First-principles data

Formula, Symmetry, Case, Method, Remark, Result
B2 FeCo (110) surface, -, 9.9 Å film, DFT (PBEsol), -, average DOS within approximately ±0.2 eV of the Fermi level 0.655 states/eV per atom; spin polarization around the Fermi energy -52.71 %; max. atomic spin moment m_s 2.826 μB
VCo2Si, Fm-3m, -, RPBE, -, average DOS within approximately ±0.2 eV of the Fermi level 0.802 states/eV per atom; average Fermi velocity 2.038 10⁵ m/s; spin polarization around the Fermi energy 72.77 %; max. atomic spin moment m_s 1.075 μB
TaNb2CN2 (001) surface, "Immm, orthorhombic", 14.2 Å film, DFT (PBE), doubtful, average DOS within approximately ±0.2 eV of the Fermi level 0.442 states/eV per atom
NbC, F-43m, "(110) surface, 8.5 Å film", DFT-LDA, -, average DOS within approximately ±0.2 eV of the Fermi level 0.436 states/eV per atom
GeGaSbTe4, "R3m, rhombohedral", "isolated sheet, 1 layer", DFT-LDA, -, average DOS within approximately ±0.2 eV of the Fermi level 0.423 states/eV per atom
intermetallic ScAg2, -, "film with its surfaces parallel to the (100) planes, about 7 Å thick, with Hg for the outermost Ag", DFT (PBE), -, average DOS within approximately ±0.2 eV of the Fermi level 0.770 states/eV per atom
LaPt2Si2 (lanthanum platinum silicide), "P4/nmm, tetragonal", "(110)-oriented surface, 4.3 Å film", DFT (PBEsol), -, average DOS within approximately ±0.2 eV of the Fermi level 0.717 states/eV per atom
intermetallic PdPb2 (101) surface, "I4/mcm, tetragonal", 6.8 Å film, DFT (PBEsol), doubtful, average DOS within approximately ±0.2 eV of the Fermi level 0.704 states/eV per atom
Co (cobalt metal), -, "film with its surfaces parallel to the (110) planes, about 9 Å thick", DFT-LDA, -, average DOS within approximately ±0.2 eV of the Fermi level 1.181 states/eV per atom; spin polarization around the Fermi energy -67.56 %; max. atomic spin moment m_s 1.801 μB
B1 indium monophosphide (001) surface, -, 8.2 Å film, LDA (VWN), -, average DOS within approximately ±0.2 eV of the Fermi level 0.577 states/eV per atom
Ta2TiC3 (tantalum titanium carbide), "C2/m, monoclinic", "(100)-oriented surface, 6.6 Å film", DFT (PBEsol), -, average DOS within approximately ±0.2 eV of the Fermi level 0.235 states/eV per atom
intermetallic Ag2CuAl (11-20) surface, "P3m1, trigonal", 8.5 Å film, DFT (PBE), doubtful, average DOS within approximately ±0.2 eV of the Fermi level 0.241 states/eV per atom
intermetallic CeSn3, "Pm-3m, cubic", -, DFT (PBEsol), -, average DOS within approximately ±0.2 eV of the Fermi level 1.482 states/eV per atom
B3N2P (010) surface, "Cm, monoclinic", 5.3 Å film, DFT (PBE), -, average DOS within approximately ±0.2 eV of the Fermi level 0.050 states/eV per atom
TaMo3N4 (tantalum molybdenum nitride), "P-3m1, trigonal", "(10-10)-oriented surface, 9.9 Å film", DFT (PBEsol), -, average DOS within approximately ±0.2 eV of the Fermi level 0.494 states/eV per atom
TaWO4 (tantalum tungsten oxide), "Cmmm, orthorhombic", "(010)-oriented surface, 14.2 Å film", DFT (PBE), -, average DOS within approximately ±0.2 eV of the Fermi level 0.502 states/eV per atom
Au (gold), -, "film with its surfaces parallel to the (111) planes, about 12 Å thick, with Ni for the outermost Au", DFT (PBE), -, average DOS within approximately ±0.2 eV of the Fermi level 1.448 states/eV per atom; spin polarization around the Fermi energy -76.35 %; max. atomic spin moment m_s 0.723 μB
intermetallic WMo2 (001) surface, "Fmmm, orthorhombic", 20.0 Å film, DFT (PBE), -, average DOS within approximately ±0.2 eV of the Fermi level 0.714 states/eV per atom
intermetallic Re3Ir (100) surface, "I4/mmm, tetragonal", 7.7 Å film, r²SCAN+rVV10, -, average DOS within approximately ±0.2 eV of the Fermi level 0.939 states/eV per atom
tetragonal LaC2, I4/mmm, "(001) surface, 19.6 Å film", DFT (PBEsol), -, average DOS within approximately ±0.2 eV of the Fermi level 0.327 states/eV per atom
B2 CoAl, Pm-3m, "(110) surface, 16.2 Å film", DFT (PBEsol), -, average DOS within approximately ±0.2 eV of the Fermi level 0.489 states/eV per atom
intermetallic AgAl4 (100) surface, "C2/m, monoclinic", 12.3 Å film, DFT (PBEsol), -, average DOS within approximately ±0.2 eV of the Fermi level 0.426 states/eV per atom
Hf2Zr2CN3 (11-20) surface, "R3m, rhombohedral", 6.4 Å film, r2SCAN meta-GGA, doubtful, average DOS within approximately ±0.2 eV of the Fermi level 0.445 states/eV per atom
L10 PdPt (101) surface, -, 6.7 Å film, DFT (PBE), -, average DOS within approximately ±0.2 eV of the Fermi level 2.117 states/eV per atom